Calculations on W on the Hf site in HfO₂ (hafnium dioxide) in Pca2₁, no. 29 (charge 0, spin 1, about C1 symmetry, nucleus: O with 1 W at 2.10 Å and 3 Hf at 2.15 to 2.25 Å, 2.1 Å from the atom with the most spin) with r2SCAN on HSE06 geometries (remark: the electron may be partly the host's own) yield a C_Q(¹⁷O) of 1.63 MHz and an atomic spin population (Voronoi partitioning) of 0.064 electrons.